Calculated properties

Crystal & Symmetry & Case & Theory & Remark & Transition level above valence band (+1/-1) [eV] & Transition level below conduction band (+1/-1) [eV] \\
\hline
hexagonal lanthanum oxide & P-3m1 & calcium dopant on a lanthanum site & DFT-HSE06 & further charges may be stable & 1.24 & 4.04 \\